Formula  Space group  System  Functional  Result
Sc3Ru2PdSn3  P-62m  119Sn Mössbauer spectrum  r2SCAN  tin isomer shift referenced to SnO2 or CaSnO3 1.69 mm/s; electric quadrupole splitting at the tin nucleus -1.49 mm/s; electric field gradient V_zz at Sn 16.5 ×10²¹ V/m²; EFG asymmetry (Sn) 0.76
AlZn3Ti4  Pmmm  -  r2SCAN  maximum ρλ over the transport axes 22.0 ×10⁻¹⁶ Ω m²
Tl3Ce5  I4/mcm  -  r2SCAN  Ce spin moment magnitude (with SOC) 1.17 μ_B; total spin mag. moment incl. SO coupling 6.87 μB per formula unit
Y6O  Pnma  -  r2SCAN  ΔE_f -0.85 eV per atom
LaCu2As2  P4/nmm  -  r2SCAN  DOS-weighted average of E − E_F over occupied As 4s states -11.78 eV; 4p-projected electron count per As site in the occupied bands 3.9; DOS-weighted average of E − E_F over occupied As 4p states -4.08 eV
CsCd2Cl5  Cmcm  -  HSE06  computed direct gap E_g^dir 4.37 eV; computed E_g (with SOC) 4.25 eV
NiW4Zr9  P6_3/mmc  -  r2SCAN  Fermi-level DOS including spin-orbit effects 0.89 per eV per atom; cohesion energy calculated with SO coupling 6.18 eV per atom
CuMgLa6  I4/mmm  -  r2SCAN  electronic density of states at the Fermi level N(E_F) 1.01 per eV per atom